Simulation summary

According to HSE06 with spin–orbit coupling, BTe [R-3m, No. 166] has a undoped Seebeck coefficient (900 K) of -59 μV/K. At the r²SCAN with HSE06 band edges level, a Ti self-interstitial in HfTi<sub>3</sub>O<sub>8</sub> [P-1, No. 2] (growth conditions giving the lowest defect formation energy) (remark: further charges may be stable) shows a formation energy with Fermi level in mid gap of -2.25 eV. At the r²SCAN with HSE06 band edges level, a La atom occupying a Ba lattice site in BaGa<sub>4</sub>O<sub>7</sub> [Pmn2<sub>1</sub>, No. 31] shows a transition level above valence band (+1/0) of 4.55 eV, a transition level below conduction band (+1/0) of 0.03 eV, a transition level above valence band (0/-1) of 4.58 eV and a transition level below conduction band (0/-1) of 0.00 eV. According to r²SCAN with spin–orbit coupling, SrCo<sub>12</sub>B<sub>6</sub> [R-3m, No. 166] has a magnetic anisotropy constant of 0.30 MJ/m³, a magnetic anisotropy energy of 0.029 meV per magnetic atom, a magnetic anisotropy field of 1.2 T, a magnetic hardness parameter of 0.96 and a bound on the energy product of 81 kJ/m³. At the r2SCAN level, YAuAl [Pnma, No. 62] shows a field gradient Vzz (Au) of 12.5 ×10²¹ V/m², a field gradient's asymmetry (Au) of 0.55, a quadrupole coupling size (Au) of 165 MHz and a highest NQR line (Au) of 86.6 MHz. According to r2SCAN, MoNiAsO [Pmmn] has an electrons per atom (filled shells, Mo 4d) of 4.5, a band centre from the Fermi level (filled shells, Mo 4d) of -3.28 eV, an electrons per atom (filled shells, Ni 3d) of 8.9, a band centre from the Fermi level (filled shells, Ni 3d) of -2.03 eV, an electrons per atom (filled shells, As 4s) of 1.6 and a band centre from the Fermi level (filled shells, As 4s) of -12.52 eV. At the r2SCAN level, Pd<sub>5</sub>AuP [P4/mmm, No. 123] shows a field gradient Vzz (Au) of 2.53 ×10²¹ V/m², a field gradient's asymmetry (Au) of 0.00, a quadrupole coupling size (Au) of 33.4 MHz and a highest NQR line (Au) of 16.7 MHz. According to r²SCAN with HSE06 band edges, La on the Ba site in Ba<sub>2</sub>LaBiO<sub>6</sub> [C2/m, No. 12] (growth conditions giving the lowest defect formation energy) has a formation energy with Fermi level in mid gap of 0.31 eV. At the r2SCAN level, SiO<sub>2</sub> with a V<sub>3</sub>Co metal gate (remark: a learned potential made the glass; the effective work function missed its lab check) shows a unrelaxed work of separation of 2.121 J/m². According to r²SCAN with spin–orbit coupling, MnFe7 [I4/mmm] has an orbital moments (spins along c, Mn) of -0.003 μB and an orbital moments (spins along a, Mn) of -0.002 μB. At the r2SCAN level, Sr<sub>6</sub>Pd<sub>2</sub>N [P2<sub>1</sub>/c, No. 14] shows a field gradient Vzz (N) of 0.97 ×10²¹ V/m², a field gradient's asymmetry (N) of 0.43, a quadrupole coupling size (N) of 0.480 MHz and a highest NQR line (N) of 0.411 MHz. At the PBE0 level, a F atom occupying an O lattice site neighboring an Al vacancy in rhombohedral LaAlO<sub>3</sub> (remark: the host may rearrange around F_O–v_Al(+2); the host may rearrange around F_O–v_Al(+1); a level of F_O–v_Al may be missing) shows a transition level above valence band (+2/+1) of 0.93 eV. At the r²SCAN with HSE06 band edges level, a Ce atom occupying a Hf lattice site in monoclinic HfO<sub>2</sub> (growth conditions giving the lowest defect formation energy) (remark: further charges may be stable) shows a formation energy with Fermi level at valence band top (charge 0) of 0.94 eV and a formation energy with Fermi level at valence band top (charge -1) of 4.76 eV. At the r²SCAN+rVV10 level, BaIrBi<sub>2</sub> [Cmcm, No. 63] shows a field gradient Vzz (Ir) of -2.89 ×10²¹ V/m² and a field gradient's asymmetry (Ir) of 0.83. At the r²SCAN+rVV10 level, GaAl<sub>2</sub>Sb<sub>3</sub> [Cc, No. 9] shows a rms displacement along one axis at 298 K (Ga) of 0.105 Å, a rms displacement along one axis at 298 K (Al) of 0.104 Å and a rms displacement along one axis at 298 K (Sb) of 0.097 Å. According to r2SCAN, the 193Ir Mössbauer effect in PdRhIrS₄ [Imma] has a quadrupole splitting (Ir) of -1.74 mm/s, a field gradient Vzz (Ir) of -11.2 ×10²¹ V/m² and a field gradient's asymmetry (Ir) of 0.20. According to r²SCAN+rVV10, Sr<sub>6</sub>GeN<sub>2</sub> [C2/m, No. 12] has a nearest neighbours (Sr–N) of 2.51 Å and a nearest neighbours (Sr–Ge) of 3.14 Å. According to r²SCAN with HSE06 band edges, Ba on the Sn site in Ba<sub>2</sub>Sn<sub>3</sub>O<sub>8</sub> [C2/m, No. 12] (Wyck. 4h, x/a = 0, y/b = 0.26, z/c = 0.5) (remark: further charges may be stable) has a transition level above valence band (-1/-2) of 1.84 eV and a transition level below conduction band (-1/-2) of 2.02 eV. According to r²SCAN with spin–orbit coupling, Ag<sub>3</sub>MnSc<sub>3</sub>S<sub>8</sub> [R-3m, No. 166] has an orbital moments (spins along c, Mn) of 0.003 μB and an orbital moments (spins along a, Mn) of 0.003 μB. According to r2SCAN, Ga<sub>2</sub>P<sub>3</sub>O<sub>9</sub>F<sub>3</sub> [P6<sub>3</sub>/m, No. 176] (T = 300 K) has a lattice thermal conductivity of 2.0 W/(m K), an isotopically pure lattice thermal conductivity of 2.0 W/(m K), a lattice thermal conductivity in 100 nm grains of 1.7 W/(m K), a lattice thermal diffusivity of 0.93 mm²/s and a heat capacity weighted anharmonic linewidth percent of frequency of 2.8. According to r²SCAN+rVV10, beta-HgO<sub>2</sub> has a field gradient Vzz (Hg) of -42.3 ×10²¹ V/m², a field gradient's asymmetry (Hg) of 0.20, a quadrupole coupling size (Hg) of 396 MHz and a highest NQR line (Hg) of 199 MHz. At the r2SCAN level, GdOsRhSi<sub>2</sub> [I-4m2, No. 119] shows a quadrupole coupling size (Os) of 103 MHz and a highest NQR line (Os) of 51.6 MHz. According to r2SCAN, MgSe<sub>2</sub>O<sub>7</sub> [P-1, No. 2] (T = 300 K) has a lattice thermal conductivity of 2.2 W/(m K), an isotopically pure lattice thermal conductivity of 2.2 W/(m K), a lattice thermal conductivity in 100 nm grains of 1.8 W/(m K), a lattice thermal diffusivity of 1.1 mm²/s and a heat capacity weighted anharmonic linewidth percent of frequency of 2.4. At the r²SCAN with spin–orbit coupling level, Na<sub>3</sub>FeIn<sub>2</sub>O<sub>6</sub> [C2/m, No. 12] shows an orbital moments (spins along [1 0.90 −0.18], Fe) of 0.016 μB and an orbital moments (spins along [1 −1 −3], Fe) of 0.016 μB.